| Compound | Theory | Remark | Height above the topmost atom of the clean surface at the most stable adsorption site [Å] | Absolute value of the Hirshfeld-projected spin moment on the adatom, most stable site [μB] |
|---|---|---|---|---|
| a single Ir adatom on one layer of pseudomorphic Cu on Ir(111) | r²SCAN+rVV10 | it's partly embedded in the top layer; the added element's arrangement is assumed | 0.28 | 0.00 |